Calculated properties

| formula | case | method | remark | result |
|---|---|---|---|---|
| Zn2SnO4 (P4122) with 25% of the Sn sites occupied by Mo (3.1×10²¹ cm⁻³) | periodic array of neutral dopants, at the undoped r2SCAN lattice, site symmetry 2 | r2SCAN | not checked against measurements | mean NN distance d_NN of Mo 2.053 angstrom; shortest bond length around Mo 1.973 angstrom; d_max(Mo–NN) 2.099 angstrom; distance of Mo from the ideal lattice position 0.01 angstrom; magnetic moment per dopant atom 2 μB; mean undoped-host bond length at the substitution site 2.076 angstrom |
| T-phase (P42/nmc) Hf0.5Zr0.5O2 (100) film with 8 layers of metal ions and vacuum on both sides | indexed with a = 3.6 Å, b = 3.6 Å, c = 5.2 Å, alternating Hf/Zr layers, coverage of 5 H2O per 37 Å² surface cell on each side | r2SCAN+rVV10 | not checked against measurements; it may have no barrier to the lower form; only metastable | avg. bond length (cation layer no. 1 from the surface, top/bottom avg.) 2.109 angstrom; avg. bond length (cation layer no. 2 from the surface, top/bottom avg.) 2.152 angstrom; avg. bond length (cation layer no. 3 from the surface, top/bottom avg.) 2.147 angstrom; avg. bond length (cation layer no. 4 from the surface, top/bottom avg.) 2.150 angstrom |
| pristine copper (111) substrate | O atom (bonded to P, and to Cu of the surface) of intact adsorbed BuPO3H2, surface coverage 0.67 nm⁻² | RPBE ΔSCF on r2SCAN+rVV10 geometries | its lab check passed, but had no case like this | O 1s BE (vs. E_F, one-point calibration to experiment) 531.29 eV |
| α-alumina | vacancy on the Al sublattice paired with a N dopant on an O site, charge -1, C1 symmetry, atom: the defect's N, with 1 O and 2 Al as neighbours | r2SCAN | - | highest single-atom vibrational wavenumber with all other atoms frozen 716 1/cm; single-atom vibrational frequency along the axis of intermediate stiffness with all other atoms frozen 636 1/cm; Einstein wavenumber along the softest principal axis (all other atoms fixed) 441 1/cm |